Computed values

Au3 Pt1 in Pm-3m, fixed PtPd3 cell by HSE12s => density of states within about 0.2 eV of the Fermi energy 0.277 states/eV per atom, mean Fermi speed 10.97 10⁵ m/s
Ti2Ag2Cu2InAl in P-4m2 by LDA (VWN) => density of states within about 0.2 eV of the Fermi energy 0.530 states/eV per atom
C1 Ga1 Sc2 Zr1 in P4/mmm by SCAN => density of states within about 0.2 eV of the Fermi energy 0.377 states/eV per atom
AgZn4Al2 in C2/m by DFT (PBEsol) (remark: doubtful) => density of states within about 0.2 eV of the Fermi energy 0.338 states/eV per atom
MoNi5 in Cmmm by r2SCAN+SOC => density of states within about 0.2 eV of the Fermi energy 0.876 states/eV per atom
Mo3 N4 Zr3 in R32 by hybrid DFT (HSE06) => density of states within about 0.2 eV of the Fermi energy 0.385 states/eV per atom
Ni1 Pt1 W2 in Pmm2 by MS-B86bl => density of states within about 0.2 eV of the Fermi energy 0.677 states/eV per atom, mean Fermi speed 3.712 10⁵ m/s
Bi2 Ca1 Zr1 in R-3m, uniaxial [1-100] strain of +1.2% by hybrid DFT (HSE06) => density of states within about 0.2 eV of the Fermi energy 0.181 states/eV per atom, mean Fermi speed 6.340 10⁵ m/s, strain energy 0.712 meV atom⁻¹, σ (uniaxial, tension positive) 0.685 GPa